First-principles data

With r2SCAN+rVV10, we obtain for GaSb(110) (F-43m) covered by BeTe(100) (F-43m) a work of interfacial separation of 0.57 J/m^2, a minimum distance across the interface d_min of 2.30 angstrom and an interface dipole of 0.74 eV.
Calculations on the molybdenum disilicide-type WSi2(001)/NiAl(110) interface with r2SCAN+rVV10 yield a work of separation (WoS) of 3.16 J/m^2, a work of adhesion (limited to the metal's work of cohesion) of 3.16 J/m^2, a θ_c of 54 ° and an equilibrium interfacial distance d_0 of 1.88 angstrom.
With r2SCAN+rVV10, we obtain for ZnSnP2(110) (I-42d) covered by NdRhO3(001) (Pnma) a work of interfacial separation of 1.96 J/m^2, a minimum distance across the interface d_min of 2.04 angstrom and an interface dipole of -0.79 eV.
With r2SCAN+rVV10, we obtain for SrNb4O6(001) (P4/mmm) covered by ZrC(100) (Fm-3m) a work of interfacial separation of 1.20 J/m^2, a minimum distance across the interface d_min of 2.60 angstrom and a CPD of 2.26 eV.